Relaxed structures from a DFT study of C on Si's site near the interface of SiO2 on the polar faces of 4H-SiC (model 3)

They can include metastable forms and reference structures, such as a clean host or a free molecule. Learned potentials proposed many of the starting structures, and made any amorphous part.

A periodic cell (C92H8O62Si118, charge +3, net moment 1 μB), relaxed in r2SCAN:
280
Lattice="11.0972 0 0 -0.4268 11.089 0 -0.2774 0.1456 26.3739" pbc="T T T"
C 4.081 4.442 0.598
C 3.297 7.465 0.556
C 2.655 10.196 0.604
C 8.041 0.785 0.665
C 5.02 1.52 0.684
C 10.129 3.006 0.732
C 7.128 3.756 0.663
C 1.158 5.186 0.731
C 6.312 6.691 0.739
C 5.559 9.621 0.658
C 9.29 5.957 0.772
C 0.318 8.165 0.757
C 8.551 8.995 0.807
C 0.207 0.101 0.933
C 1.886 1.95 0.927
Si 9.727 1.296 1.321
Si 6.74 2.038 1.306
Si 3.706 2.713 1.3
Si 8.825 4.248 1.32
Si 5.837 4.962 1.295
Si 2.864 5.713 1.263
Si 8.03 7.201 1.331
Si 5.03 7.926 1.29
Si 2.003 8.579 1.35
Si 4.301 10.879 1.278
Si 0.67 3.523 1.405
Si -0.125 6.436 1.355
Si 7.204 10.18 1.364
Si 10.244 9.435 1.462
C 1.294 0.817 1.711
C 1.562 0.592 3.139
C 9.703 1.287 3.207
C 6.712 2.027 3.188
C 3.718 2.779 3.175
C 0.727 3.519 3.249
C 8.841 4.242 3.209
C 5.846 4.982 3.182
C 2.871 5.742 3.165
C -0.11 6.467 3.232
C 8.006 7.22 3.215
C 5.002 7.943 3.178
C 2.026 8.69 3.211
C 7.155 10.167 3.229
C 4.152 10.891 3.162
C 10.153 9.422 3.296
Si 6.292 0.306 3.843
Si 3.308 1.063 3.808
Si 8.411 2.525 3.847
Si 5.434 3.266 3.826
Si 2.45 4.022 3.84
Si 7.559 5.483 3.833
Si 4.576 6.22 3.825
Si 6.714 8.433 3.843
Si 3.737 9.17 3.837
Si 0.266 1.826 3.9
Si 10.537 4.759 3.874
Si 1.594 6.955 3.86
Si 9.707 7.691 3.885
Si 0.743 9.92 3.875
Si 8.854 10.655 3.883
C 6.284 0.299 5.726
C 3.292 1.042 5.703
C 8.424 2.519 5.732
C 5.431 3.259 5.713
C 2.45 4.012 5.725
C 7.565 5.481 5.724
C 4.576 6.221 5.716
C 1.599 6.965 5.744
C 6.711 8.432 5.731
C 3.729 9.176 5.725
C 0.315 1.786 5.761
C 10.558 4.749 5.753
C 9.709 7.699 5.763
C 0.756 9.931 5.754
C 8.853 10.653 5.758
Si 3.725 2.773 6.349
Si 5.854 4.989 6.348
Si 1.601 0.558 6.392
Si 9.698 1.288 6.381
Si 6.71 2.026 6.351
Si 0.748 3.523 6.381
Si 8.849 4.252 6.361
Si 2.878 5.734 6.372
Si -0.105 6.474 6.391
Si 7.996 7.205 6.368
Si 5.004 7.94 6.362
Si 2.03 8.685 6.385
Si 10.137 9.425 6.394
Si 7.139 10.151 6.369
Si 4.15 10.898 6.356
C 9.709 1.285 8.25
C 6.711 2.022 8.226
C 3.721 2.77 8.23
C 8.861 4.253 8.236
C 5.852 4.989 8.229
C 8.004 7.207 8.246
C 4.998 7.938 8.247
C 7.146 10.145 8.249
C 4.148 10.898 8.239
C 1.596 0.558 8.28
C 0.751 3.515 8.264
C 2.872 5.729 8.256
C -0.098 6.48 8.274
C 2.023 8.684 8.275
C 10.141 9.426 8.284
Si 7.146 3.756 8.836
Si 10.983 0.06 8.927
Si 8 0.784 8.861
Si 4.994 1.536 8.865
Si 2.032 2.284 8.914
Si 10.138 3.007 8.876
Si 4.143 4.489 8.881
Si 1.173 5.242 8.913
Si 9.292 5.984 8.884
Si 6.298 6.716 8.868
Si 3.296 7.444 8.916
Si 0.323 8.201 8.942
Si 8.437 8.919 8.916
Si 5.433 9.661 8.877
Si 2.449 10.405 8.909
C 7.993 0.773 10.73
C 4.982 1.538 10.748
C 7.151 3.759 10.696
C 6.307 6.721 10.743
C 10.974 0.07 10.834
C 2.034 2.293 10.819
C 10.138 2.997 10.752
C 4.134 4.493 10.773
C 1.166 5.246 10.809
C 9.309 5.989 10.766
C 3.286 7.439 10.823
C 8.448 8.91 10.828
C 5.43 9.654 10.761
C 2.444 10.412 10.802
C 0.327 8.216 10.859
Si 6.707 2.029 11.288
Si 8.864 4.256 11.318
Si 5.86 4.993 11.312
Si 1.594 0.567 11.446
Si 9.652 1.3 11.435
Si 0.727 3.524 11.421
Si 8.009 7.167 11.444
Si 5.007 7.925 11.397
Si 7.139 10.144 11.393
Si 4.158 10.898 11.397
Si 3.748 2.787 11.474
Si 2.86 5.709 11.482
Si -0.097 6.487 11.475
Si 2.038 8.706 11.499
Si 10.138 9.445 11.524
C 6.71 2.001 13.095
C 8.903 4.257 13.136
C 5.853 4.99 13.124
C 1.6 0.595 13.323
C 0.702 3.524 13.293
C 5.02 7.882 13.267
C 7.133 10.111 13.262
C 4.185 10.887 13.275
C 9.606 1.302 13.354
C 3.788 2.786 13.445
C 2.861 5.679 13.435
C -0.065 6.494 13.39
C 8.025 7.112 13.367
C 2.076 8.729 13.426
C 10.151 9.467 13.479
Si 6.313 0.339 13.79
Si 3.352 1.031 13.931
Si 0.23 1.805 13.859
Si 8.267 2.668 13.88
Si 5.638 3.309 13.905
Si 10.505 4.77 13.908
Si 7.524 5.273 13.902
Si 4.625 6.143 13.885
Si 6.727 8.357 13.861
Si 9.708 7.694 14.035
Si 3.846 9.169 13.979
Si 8.766 10.666 14.015
Si 2.379 3.922 14.059
Si 1.65 7.007 14.052
Si 0.802 10.003 14.085
C 7.151 3.74 15.12
O 6.452 0.566 15.397
O 3.422 0.85 15.546
O 0.083 1.874 15.466
O 10.189 4.826 15.526
O 4.862 5.924 15.486
H 9.693 7.663 15.515
O 6.691 8.25 15.48
O 4.221 9.152 15.601
O 8.449 10.672 15.64
O 2.043 3.637 15.679
O 1.801 7.207 15.677
O 1.018 10.25 15.72
H 7.156 3.733 16.206
Si 1.01 2.649 16.541
Si 5.537 8.744 16.514
Si 7.106 11.103 16.474
Si 2.406 0.17 16.613
Si 10.507 4.888 17.117
Si 4.716 6.028 17.093
Si 1.88 6.749 17.236
O 1.705 1.447 17.348
O 6.287 9.953 17.289
O 7.924 1.197 17.476
O 0.003 3.438 17.526
O 3.177 5.836 17.485
O 0.582 5.891 17.476
O 5.191 7.527 17.514
O 5.539 4.86 17.822
O 2.745 10.532 17.817
O 9.322 5.495 18.038
O 1.862 7.845 18.421
Si 7.638 1.651 18.981
O 7.083 3.167 19.035
Si 5.771 4.094 19.229
Si 9.639 6.283 19.449
O 10.534 7.651 19.418
Si 2.61 10.527 19.433
O 6.571 0.661 19.714
O 4.512 3.166 19.653
Si 0.933 8.22 19.71
O 9.038 1.559 19.799
O 1.184 9.828 19.841
O 3.855 9.601 19.923
O 8.199 6.711 20.016
O 3.117 0.925 20.082
O 6.033 5.206 20.373
O 10.418 5.188 20.377
O 5.889 7.865 20.494
Si 3.902 2.163 20.779
Si 6.798 6.566 20.785
Si 4.796 8.921 21.041
O 1.377 7.612 21.164
Si 6.323 0.571 21.323
Si 9.097 1.664 21.401
O 5.089 1.541 21.701
O 2.96 3.016 21.779
O 9.4 3.177 21.828
Si 10.354 4.475 21.819
O 5.593 10.135 21.785
O 7.677 1.145 22.023
O 10.227 0.704 22.065
O 2.807 5.671 22.102
O 3.842 8.103 22.06
Si 2.491 7.251 22.27
O 0.697 4.099 22.425
O 7.141 6.448 22.376
Si 2.295 4.221 22.602
O 9.653 5.509 22.832
O 8.812 9.649 23.268
Si 8.27 6.016 23.429
Si 9.558 11.069 23.467
O 2.053 7.571 23.856
O 2.668 4.156 24.211
O -0.089 10.991 24.234
O 8.736 7.282 24.321
Si 8.135 8.743 24.422
O 9.109 0.821 24.534
O 7.69 4.99 24.519
O 6.527 8.626 24.545
O 5.245 4.012 24.627
O 7.239 2.454 24.651
O 4.005 9.085 24.695
O 5.992 11.117 24.67
O 4.123 6.342 24.767
Si 3.225 7.678 25.003
Si 3.897 4.756 25.087
Si 7.634 1.003 25.172
Si 6.754 3.875 25.173
Si 5.437 9.669 25.165
Si 0.791 0.41 25.666
O 8.629 9.455 25.798
O 1.336 1.955 25.904
O 1.901 10.761 25.856
H 4.744 1.679 25.959
H 9.882 3.186 26.009
H 0.816 5.302 26.008
H 6.058 6.836 26.018
H -0.003 8.319 26.034
H 9.038 6.118 26.057

A periodic cell (C92H8O62Si118, charge +3, net moment 1 μB), relaxed in r2SCAN:
280
Lattice="11.0972 0 0 -0.4268 11.089 0 -0.2774 0.1456 26.3739" pbc="T T T"
C 2.029 2.468 0.507
C 4.129 4.55 0.582
C 3.261 7.547 0.57
C 8.056 0.798 0.669
C 5.03 1.533 0.68
C 10.111 3.011 0.707
C 7.122 3.78 0.661
C 1.155 5.254 0.709
C 6.304 6.742 0.741
C 5.45 9.689 0.675
C 9.287 5.979 0.774
C 0.318 8.196 0.781
C 8.5 9.019 0.803
C 0.211 0.112 0.926
C 2.233 10.601 0.999
Si 3.793 2.807 1.223
Si 9.767 1.286 1.334
Si 6.754 2.042 1.302
Si 0.661 3.553 1.322
Si 8.823 4.257 1.309
Si 5.859 5.012 1.294
Si 2.864 5.773 1.256
Si 8.019 7.221 1.331
Si 5.005 7.97 1.294
Si 4.165 10.929 1.343
Si -0.13 6.465 1.364
Si 1.995 8.623 1.412
Si 10.2 9.421 1.448
Si 7.147 10.208 1.363
C 1.512 0.144 1.725
C 3.708 2.755 3.124
C 1.595 0.482 3.151
C 9.706 1.272 3.208
C 6.72 2.022 3.186
C 0.745 3.481 3.186
C 8.845 4.235 3.198
C 5.85 4.981 3.179
C 2.876 5.732 3.158
C -0.105 6.452 3.237
C 8.005 7.215 3.215
C 5.001 7.941 3.186
C 7.154 10.16 3.23
C 4.174 10.884 3.208
C 2.033 8.656 3.261
C 10.161 9.409 3.291
Si 3.321 1.024 3.813
Si 0.304 1.758 3.836
Si 8.422 2.517 3.841
Si 5.434 3.255 3.809
Si 2.454 4 3.804
Si 7.566 5.474 3.831
Si 4.579 6.214 3.825
Si 6.714 8.428 3.846
Si 6.304 0.301 3.855
Si 10.55 4.726 3.851
Si 1.601 6.923 3.876
Si 9.705 7.675 3.887
Si 3.747 9.159 3.868
Si 0.747 9.842 3.941
Si 8.856 10.643 3.88
C 6.293 0.29 5.735
C 3.297 1.033 5.706
C 0.331 1.762 5.72
C 8.43 2.507 5.726
C 5.432 3.247 5.7
C 2.455 3.995 5.7
C 10.568 4.726 5.735
C 7.571 5.468 5.722
C 4.58 6.21 5.715
C 6.714 8.421 5.734
C 3.733 9.164 5.747
C 1.604 6.943 5.754
C 9.713 7.683 5.765
C 0.756 9.901 5.794
C 8.858 10.637 5.757
Si 6.716 2.017 6.348
Si 3.728 2.761 6.342
Si 5.858 4.976 6.343
Si 1.604 0.547 6.392
Si 9.713 1.276 6.364
Si 0.756 3.497 6.359
Si 8.857 4.237 6.353
Si 2.884 5.712 6.368
Si -0.102 6.452 6.388
Si 7.998 7.191 6.369
Si 5.01 7.926 6.371
Si 2.038 8.661 6.406
Si 10.131 9.406 6.409
Si 7.145 10.14 6.373
Si 4.157 10.89 6.363
C 9.717 1.274 8.239
C 6.715 2.014 8.223
C 3.725 2.76 8.225
C 0.757 3.5 8.249
C 8.867 4.242 8.229
C 5.857 4.977 8.225
C 8.007 7.195 8.247
C 4.152 10.889 8.244
C 1.599 0.547 8.279
C 2.877 5.713 8.253
C -0.096 6.465 8.271
C 5.003 7.925 8.252
C 2.028 8.668 8.287
C 10.141 9.411 8.293
C 7.151 10.133 8.252
Si 7.152 3.746 8.833
Si 10.986 0.05 8.926
Si 8.006 0.775 8.856
Si 4.998 1.528 8.864
Si 2.036 2.273 8.91
Si 10.144 2.995 8.868
Si 4.148 4.476 8.879
Si 1.177 5.226 8.906
Si 9.295 5.971 8.883
Si 6.303 6.704 8.869
Si 3.301 7.428 8.92
Si 0.325 8.186 8.946
Si 8.438 8.907 8.922
Si 5.437 9.651 8.88
Si 2.452 10.395 8.912
C 7.997 0.765 10.727
C 4.985 1.531 10.746
C 10.142 2.987 10.746
C 7.154 3.751 10.693
C 6.31 6.711 10.744
C 10.977 0.06 10.834
C 2.037 2.284 10.816
C 4.138 4.483 10.771
C 1.169 5.236 10.804
C 9.312 5.98 10.765
C 3.289 7.428 10.826
C 8.449 8.9 10.832
C 5.433 9.646 10.762
C 2.447 10.403 10.803
C 0.329 8.206 10.861
Si 6.711 2.021 11.286
Si 8.868 4.246 11.316
Si 5.863 4.984 11.312
Si 1.596 0.559 11.445
Si 9.656 1.292 11.433
Si 0.73 3.515 11.418
Si 8.012 7.157 11.447
Si 5.011 7.917 11.398
Si 7.142 10.137 11.393
Si 4.16 10.891 11.397
Si 3.751 2.779 11.472
Si 2.863 5.699 11.48
Si -0.094 6.477 11.473
Si 2.041 8.697 11.499
Si 10.14 9.436 11.526
C 6.712 1.994 13.093
C 8.904 4.249 13.134
C 5.854 4.984 13.124
C 1.601 0.59 13.323
C 0.704 3.518 13.291
C 5.023 7.876 13.267
C 7.135 10.105 13.263
C 4.187 10.882 13.275
C 9.608 1.296 13.352
C 3.789 2.78 13.443
C 2.861 5.673 13.432
C -0.063 6.486 13.388
C 8.027 7.105 13.369
C 2.078 8.724 13.425
C 10.153 9.461 13.481
Si 6.315 0.334 13.79
Si 3.353 1.027 13.93
Si 0.231 1.8 13.858
Si 8.268 2.661 13.879
Si 5.639 3.302 13.904
Si 10.505 4.763 13.907
Si 7.526 5.265 13.901
Si 4.625 6.138 13.882
Si 6.729 8.351 13.863
Si 1.651 7.002 14.049
Si 9.71 7.686 14.036
Si 3.848 9.164 13.979
Si 8.768 10.661 14.017
Si 2.38 3.917 14.056
Si 0.804 9.998 14.086
C 7.153 3.733 15.119
O 6.453 0.565 15.397
O 3.424 0.85 15.546
O 0.08 1.875 15.465
O 10.184 4.822 15.525
O 4.854 5.928 15.484
H 9.696 7.654 15.516
O 6.693 8.248 15.481
O 4.223 9.151 15.6
O 8.45 10.674 15.642
O 2.043 3.637 15.677
O 1.797 7.208 15.673
O 1.022 10.248 15.722
H 7.157 3.727 16.205
Si 1.007 2.651 16.54
Si 5.538 8.745 16.514
Si 7.107 11.105 16.476
Si 2.407 0.172 16.613
Si 10.501 4.891 17.117
Si 4.705 6.035 17.09
Si 1.869 6.758 17.234
O 1.703 1.449 17.345
O 6.289 9.953 17.29
O 7.921 1.201 17.48
O 0.003 3.443 17.525
O 3.166 5.847 17.487
O 0.57 5.901 17.472
O 5.188 7.53 17.515
O 5.523 4.861 17.812
O 2.748 10.544 17.822
O 9.315 5.495 18.042
O 1.848 7.859 18.415
Si 7.626 1.669 18.978
O 7.06 3.18 19.025
Si 5.748 4.105 19.223
O 10.521 7.662 19.415
Si 2.603 10.543 19.439
Si 9.635 6.287 19.452
O 6.566 0.677 19.716
O 4.489 3.18 19.651
Si 0.92 8.234 19.704
O 9.025 1.612 19.801
O 1.174 9.842 19.836
O 3.852 9.624 19.933
O 8.195 6.7 20.035
O 3.095 0.943 20.09
O 6.006 5.222 20.362
O 10.436 5.196 20.369
O 5.888 7.88 20.517
Si 3.882 2.183 20.782
Si 6.785 6.568 20.794
Si 4.792 8.943 21.052
O 1.365 7.63 21.159
Si 6.311 0.597 21.325
Si 9.078 1.714 21.402
O 5.07 1.558 21.7
O 2.953 3.047 21.79
Si 10.362 4.513 21.826
O 5.594 10.16 21.79
O 9.398 3.22 21.85
O 7.655 1.198 22.022
O 10.195 0.732 22.052
O 2.801 5.709 22.116
O 3.827 8.137 22.068
Si 2.473 7.29 22.277
O 7.117 6.421 22.385
O 0.697 4.133 22.457
Si 2.299 4.258 22.615
O 9.671 5.585 22.806
O 8.763 9.691 23.276
Si 8.275 6.035 23.426
Si 9.523 11.107 23.459
O 2.009 7.625 23.852
O 2.694 4.206 24.225
O -0.112 11.054 24.203
O 8.682 7.317 24.318
Si 8.082 8.78 24.426
O 9.089 0.869 24.53
O 7.778 4.967 24.519
O 5.282 4.152 24.596
O 6.476 8.669 24.583
O 7.178 2.467 24.661
O 3.95 9.166 24.676
O 5.972 11.15 24.68
O 4.091 6.448 24.762
Si 3.169 7.771 25.009
Si 3.925 4.86 25.071
Si 7.616 1.028 25.183
Si 6.768 3.914 25.171
Si 5.377 9.723 25.182
Si 0.782 0.4 25.651
O 1.5 1.974 25.781
O 8.603 9.477 25.799
H 4.769 1.634 25.957
H 9.833 3.163 25.982
H 0.818 5.401 25.985
H 6.049 6.882 26.02
O 1.72 10.639 25.985
H 9.042 6.141 26.058
H 0.032 8.336 26.058

A periodic cell (C92H8O62Si118, charge +4), relaxed in r2SCAN:
280
Lattice="11.0972 0 0 -0.4268 11.089 0 -0.2774 0.1456 26.3739" pbc="T T T"
C 2.03 2.467 0.5
C 4.131 4.55 0.579
C 3.263 7.547 0.569
C 8.058 0.797 0.666
C 5.031 1.532 0.677
C 10.112 3.01 0.704
C 7.124 3.779 0.658
C 1.156 5.254 0.706
C 6.305 6.742 0.739
C 5.45 9.689 0.673
C 9.288 5.979 0.773
C 0.319 8.196 0.778
C 8.5 9.019 0.8
C 0.213 0.113 0.922
C 2.233 10.604 0.997
Si 3.796 2.807 1.215
Si 2.866 5.773 1.249
Si 9.768 1.285 1.326
Si 6.756 2.042 1.294
Si 0.662 3.553 1.314
Si 8.824 4.256 1.302
Si 5.86 5.011 1.287
Si 8.02 7.221 1.325
Si 5.006 7.969 1.288
Si 4.167 10.928 1.337
Si -0.129 6.465 1.357
Si 1.996 8.622 1.407
Si 10.201 9.422 1.442
Si 7.147 10.208 1.357
C 1.512 0.143 1.721
C 3.708 2.754 3.12
C 1.595 0.48 3.151
C 9.707 1.271 3.205
C 6.721 2.021 3.183
C 0.746 3.48 3.182
C 8.846 4.234 3.196
C 5.851 4.981 3.176
C 2.877 5.731 3.156
C -0.104 6.452 3.235
C 8.006 7.215 3.213
C 5.002 7.94 3.184
C 7.155 10.16 3.228
C 4.174 10.884 3.206
C 2.033 8.655 3.26
C 10.161 9.409 3.289
Si 6.304 0.301 3.847
Si 3.321 1.024 3.805
Si 0.305 1.757 3.828
Si 8.423 2.516 3.833
Si 5.434 3.254 3.801
Si 2.454 3.999 3.796
Si 10.551 4.725 3.843
Si 7.566 5.474 3.824
Si 4.58 6.214 3.818
Si 6.714 8.428 3.839
Si 1.602 6.923 3.869
Si 9.706 7.675 3.88
Si 3.747 9.158 3.861
Si 0.747 9.843 3.935
Si 8.856 10.642 3.873
C 6.294 0.289 5.733
C 3.298 1.031 5.704
C 0.332 1.761 5.718
C 8.431 2.505 5.724
C 5.432 3.245 5.698
C 2.456 3.993 5.698
C 10.569 4.724 5.733
C 7.572 5.467 5.72
C 4.58 6.209 5.714
C 6.715 8.42 5.733
C 3.734 9.162 5.746
C 1.605 6.941 5.753
C 9.714 7.682 5.763
C 0.757 9.899 5.793
C 8.859 10.636 5.755
Si 6.718 2.015 6.34
Si 3.729 2.759 6.335
Si 8.859 4.235 6.346
Si 5.859 4.974 6.336
Si 1.605 0.544 6.385
Si 9.714 1.274 6.357
Si 0.757 3.495 6.352
Si 2.885 5.709 6.361
Si -0.1 6.45 6.381
Si 8 7.19 6.363
Si 5.011 7.924 6.364
Si 2.039 8.658 6.4
Si 10.133 9.404 6.403
Si 7.146 10.139 6.366
Si 4.158 10.888 6.356
C 9.717 1.273 8.237
C 6.715 2.013 8.221
C 3.725 2.76 8.224
C 0.756 3.5 8.248
C 8.867 4.242 8.228
C 5.856 4.977 8.223
C 8.007 7.195 8.247
C 4.151 10.888 8.242
C 1.599 0.546 8.278
C 2.877 5.713 8.252
C -0.095 6.465 8.27
C 5.003 7.924 8.251
C 2.027 8.667 8.287
C 10.141 9.411 8.292
C 7.15 10.132 8.251
Si 7.154 3.743 8.83
Si 8.008 0.773 8.854
Si 4.999 1.525 8.861
Si 2.038 2.271 8.909
Si 10.146 2.993 8.866
Si 4.15 4.473 8.877
Si 1.179 5.224 8.905
Si 9.298 5.97 8.881
Si 6.305 6.701 8.867
Si 3.303 7.425 8.918
Si 0.327 8.183 8.945
Si 8.44 8.905 8.921
Si 5.438 9.647 8.878
Si 2.454 10.392 8.91
Si 10.561 11.136 8.925
C 7.995 0.765 10.727
C 4.983 1.532 10.745
C 10.14 2.987 10.746
C 7.152 3.752 10.691
C 6.309 6.712 10.744
C 10.975 0.06 10.834
C 2.036 2.285 10.816
C 4.135 4.484 10.771
C 1.167 5.236 10.804
C 9.311 5.981 10.766
C 3.287 7.428 10.826
C 8.449 8.9 10.833
C 5.43 9.646 10.762
C 2.445 10.404 10.803
C 0.328 8.206 10.863
Si 6.707 2.025 11.288
Si 8.863 4.25 11.319
Si 5.858 4.988 11.314
Si 9.65 1.294 11.438
Si 0.725 3.519 11.422
Si 5.006 7.919 11.402
Si 7.136 10.139 11.398
Si 4.156 10.894 11.401
Si 1.592 0.563 11.45
Si 3.748 2.782 11.477
Si 2.859 5.702 11.486
Si -0.098 6.48 11.481
Si 8.008 7.16 11.452
Si 2.037 8.701 11.503
Si 10.136 9.439 11.532
C 6.712 1.993 13.094
C 8.904 4.246 13.135
C 5.855 4.982 13.126
C 1.601 0.59 13.325
C 0.702 3.517 13.293
C 5.022 7.873 13.268
C 7.134 10.102 13.266
C 4.187 10.882 13.276
C 9.607 1.293 13.354
C 3.791 2.78 13.445
C 2.86 5.671 13.433
C -0.062 6.486 13.395
C 8.028 7.102 13.373
C 2.078 8.725 13.424
C 10.153 9.46 13.484
Si 6.312 0.335 13.8
Si 3.349 1.028 13.94
Si 0.227 1.803 13.87
Si 8.26 2.667 13.891
Si 5.636 3.304 13.913
Si 10.5 4.765 13.921
Si 7.522 5.266 13.913
Si 4.622 6.138 13.894
Si 6.725 8.352 13.874
Si 9.708 7.689 14.049
Si 3.846 9.166 13.988
Si 8.762 10.662 14.029
Si 2.376 3.92 14.067
Si 1.652 7.007 14.061
Si 0.802 10.001 14.097
C 7.146 3.737 15.127
O 6.457 0.57 15.401
O 0.075 1.88 15.472
O 10.162 4.813 15.529
O 4.856 5.922 15.488
H 9.693 7.657 15.527
O 6.688 8.243 15.488
O 3.423 0.848 15.55
O 4.226 9.157 15.601
O 8.446 10.672 15.647
O 2.04 3.635 15.679
O 1.816 7.225 15.674
O 1.021 10.252 15.725
H 7.149 3.731 16.212
Si 5.535 8.744 16.526
Si 7.106 11.108 16.491
Si 2.408 0.172 16.626
Si 1.003 2.654 16.552
Si 10.49 4.895 17.125
Si 4.7 6.028 17.1
Si 1.871 6.761 17.239
O 1.701 1.45 17.348
O 6.286 9.954 17.294
O 0.56 5.915 17.434
O 7.923 1.206 17.483
O 0.002 3.451 17.53
O 3.159 5.836 17.479
O 5.176 7.528 17.517
O 5.523 4.858 17.814
O 2.75 10.54 17.826
O 9.31 5.501 18.047
O 1.851 7.852 18.422
Si 7.629 1.674 18.988
O 7.064 3.184 19.024
Si 5.75 4.104 19.231
O 10.523 7.661 19.41
Si 2.607 10.542 19.448
Si 9.632 6.291 19.462
O 6.569 0.679 19.719
O 4.491 3.179 19.653
Si 0.92 8.233 19.712
O 9.03 1.617 19.802
O 1.177 9.84 19.837
O 3.858 9.624 19.932
O 8.195 6.705 20.043
O 3.098 0.944 20.089
O 6.007 5.226 20.363
O 10.438 5.195 20.367
O 5.887 7.881 20.521
Si 3.884 2.183 20.786
Si 6.784 6.571 20.802
Si 4.793 8.945 21.058
O 1.362 7.626 21.162
Si 6.314 0.598 21.329
Si 9.082 1.716 21.405
O 5.073 1.559 21.702
O 2.953 3.047 21.79
Si 10.365 4.515 21.827
O 5.596 10.161 21.795
O 9.402 3.221 21.855
O 7.66 1.199 22.023
O 10.2 0.73 22.05
O 2.807 5.709 22.117
O 3.823 8.142 22.071
Si 2.473 7.288 22.279
O 7.115 6.423 22.393
O 0.699 4.137 22.46
Si 2.3 4.259 22.615
O 9.673 5.592 22.801
O 8.763 9.688 23.274
Si 8.279 6.036 23.427
Si 9.525 11.103 23.453
O 2.008 7.622 23.854
O 2.696 4.206 24.226
O -0.11 11.047 24.199
O 8.683 7.315 24.326
Si 8.083 8.778 24.424
O 9.094 0.864 24.531
O 7.788 4.963 24.52
O 5.287 4.153 24.594
O 6.477 8.667 24.584
O 7.181 2.465 24.66
O 3.949 9.168 24.677
O 5.973 11.15 24.678
O 4.096 6.45 24.764
Si 3.171 7.771 25.004
Si 3.928 4.861 25.065
Si 7.62 1.026 25.176
Si 6.772 3.914 25.164
Si 5.378 9.723 25.176
Si 0.782 0.398 25.643
O 1.504 1.972 25.777
O 8.604 9.478 25.799
H 4.771 1.632 25.953
H 9.832 3.163 25.978
H 0.82 5.402 25.981
H 6.05 6.883 26.018
O 1.721 10.638 25.985
H 9.042 6.142 26.057
H 0.034 8.336 26.055
